Simulation summary

PBEsol ΔSCF on r2SCAN+rVV10 geometries run on Ru(0001)-(2×2) with 0.25 ML of O in hcp sites, Cl atom (bonded to 3 Ru of the surface; one of 2 alike) of reacted PCl3 (split into ClP (on O and Ru) and 2 × Cl (on Ru)), coverage 0.99 per nm² (remark: its lab check passed, but had no case like this; other products may be lower) finished: Cl 2p3/2 BE (vs. EF, one-point calibration to experiment) = 198.58 eV
PBEsol ΔSCF on r2SCAN+rVV10 geometries run on α-cristobalite-type SiO2(101) with a surface fluorine concentration of 4.9 × 10¹⁸ atoms m⁻², Cl atom (bonded to Zr; one of 4 alike) of intact adsorbed ZrCl4, coverage 0.61 per nm² (remark: its lab check passed, but had no case like this) finished: Cl 2p3/2 core ionization energy (relative to the vacuum level of the surface with no adsorbate, calibrated using one experimental peak) = 205.21 eV